DFT results

tetragonal As1 Sc2(001) slab in P4/nmm, no. 129, 22.3 Å film / hybrid DFT (HSE06) / computed band gap 0.00 eV
cubic Co1 Hf1 Rh1 Sc1 in F-43m, no. 216 / v2-sregTM / density of states within about 0.4 eV of the Fermi level 0.525 states/eV per atom / spin polarisation near the Fermi level 29.72 % / largest spin moment on one atom 1.209 μB